Sr2Co2In (Immm, #71), FM by r2SCAN+rVV10 => magnetization M 0.7 μ_B/atom
PdCoNi4 (Pmmm, #47) by PBEsol+SOC => magnetization M 0.8 μ_B/atom